NiFe$_3$ (space group Pmmm) | r2SCAN (remark: without LO-TO splitting) | top zone-centre optical mode: 312 cm⁻¹
Mn2Fe4AlIn5 (space group I4/mmm) | MACE-MPA-0 (machine-learned potential) | Γ-point frequency of the computational cell's topmost phonon branch: 247.7 cm⁻¹